Computed values

* RhCl* + * → Rh* + Cl* on Rh(211), with * a surface site: harmonic transition-state theory on optB88-vdW//rev-vdW-DF2 (remark: the same calculation in rev-vdW-DF2 missed its lab check on barriers) decadic logarithm of the forward rate coefficient in s⁻¹ at 200 °C 10.8, decadic logarithm of the forward rate coefficient in s⁻¹ at 300 °C 11.1, decadic logarithm of the forward rate coefficient in s⁻¹ at 400 °C 11.4, log10 of the site-normalized backward rate constant in s⁻¹ at unit coverages, 300 °C 10.4
* IrF* + * → Ir* + F* on Ir(111), with * a surface site: harmonic transition-state theory on r2SCAN+rVV10//rev-vdW-DF2 (remark: the same calculation in rev-vdW-DF2 missed its lab check on barriers) decadic logarithm of the forward rate coefficient in s⁻¹ at 200 °C -2.5, decadic logarithm of the forward rate coefficient in s⁻¹ at 300 °C 0.1, decadic logarithm of the forward rate coefficient in s⁻¹ at 400 °C 2.0, log10 of the site-normalized backward rate constant in s⁻¹ at unit coverages, 300 °C 12.8
* reaction Ru(C2H5)Cp(CO)2* → Ru(cyclo[CCHCHCHCH])(C2H5)(CO)2* + H* on Ru(0001) precovered with 1.9 (Cp) per nm², 1.59 nm² cell: harmonic transition-state theory on optB88-vdW//rev-vdW-DF2 (remark: the same calculation in rev-vdW-DF2 missed its lab check on clean surfaces' barriers; may be too fast, as any rise to the separated fragments isn't counted) decadic logarithm of the forward rate coefficient in s⁻¹ at 200 °C 9.8, decadic logarithm of the forward rate coefficient in s⁻¹ at 300 °C 10.3, decadic logarithm of the forward rate coefficient in s⁻¹ at 400 °C 10.7, log10(reaction probability per collision from the gas) at 300 °C, site blocking by the layer ignored 0.0
* I-elimination step cyclo[CH(SiI3)CHCHCHCH]* → cyclo[CH(SiI2)CHCHCHCH]* + I* on a NiSi(111) slab with Ni/Si termination: harmonic transition-state theory on r2SCAN+rVV10//rev-vdW-DF2 (remark: the same calculation in rev-vdW-DF2 missed its lab check on barriers) decadic logarithm of the forward rate coefficient in s⁻¹ at 200 °C 8.2, decadic logarithm of the forward rate coefficient in s⁻¹ at 300 °C 9.0, decadic logarithm of the forward rate coefficient in s⁻¹ at 400 °C 9.5, log10 of the site-normalized backward rate constant in s⁻¹ at unit coverages, 300 °C -5.3, base-10 logarithm of the reactive sticking coefficient at 300 °C 0.0
* Al(CH3CH(CH2)CH3)2Br* → Al(CH3CH(CH2)CH3)2* + Br* on the Al-terminated γ-TiAl(110) surface: harmonic transition-state theory on r2SCAN+rVV10//rev-vdW-DF2 (remark: the same calculation in rev-vdW-DF2 missed its lab check on barriers; the slab's lower magnetic state isn't used) decadic logarithm of the forward rate coefficient in s⁻¹ at 200 °C 10.8, decadic logarithm of the forward rate coefficient in s⁻¹ at 300 °C 11.1, decadic logarithm of the forward rate coefficient in s⁻¹ at 400 °C 11.3, log10 of the site-normalized backward rate constant in s⁻¹ at unit coverages, 300 °C 11.3, base-10 logarithm of the reactive sticking coefficient at 300 °C 0.0
* the reaction CH3I* → CH3* + I* on Co/Si-terminated CoSi(100): harmonic transition-state theory on r2SCAN+rVV10//rev-vdW-DF2 (remark: the same calculation in rev-vdW-DF2 missed its lab check on barriers; the slab's lower magnetic state isn't used) decadic logarithm of the forward rate coefficient in s⁻¹ at 200 °C 6.6, decadic logarithm of the forward rate coefficient in s⁻¹ at 300 °C 7.6, decadic logarithm of the forward rate coefficient in s⁻¹ at 400 °C 8.3, log10 of the site-normalized backward rate constant in s⁻¹ at unit coverages, 300 °C -2.4, base-10 logarithm of the reactive sticking coefficient at 300 °C 0.0
* Al(C2H5)I* → AlI* + C2H5* on Al-terminated Al3Ti(110): harmonic transition-state theory on optB88-vdW//rev-vdW-DF2 (remark: the same calculation in rev-vdW-DF2 missed its lab check on barriers) decadic logarithm of the forward rate coefficient in s⁻¹ at 200 °C 7.7, decadic logarithm of the forward rate coefficient in s⁻¹ at 300 °C 8.5, decadic logarithm of the forward rate coefficient in s⁻¹ at 400 °C 9.0, log10 of the site-normalized backward rate constant in s⁻¹ at unit coverages, 300 °C 12.3
* *CHCHCCHCHC → *CCHCHCCHC + *H over Co(0001): harmonic transition-state theory on optB88-vdW//rev-vdW-DF2 (remark: the same calculation in rev-vdW-DF2 missed its lab check on barriers) decadic logarithm of the forward rate coefficient in s⁻¹ at 200 °C 8.5, decadic logarithm of the forward rate coefficient in s⁻¹ at 300 °C 9.4, decadic logarithm of the forward rate coefficient in s⁻¹ at 400 °C 9.9, log10 of the site-normalized backward rate constant in s⁻¹ at unit coverages, 300 °C 8.9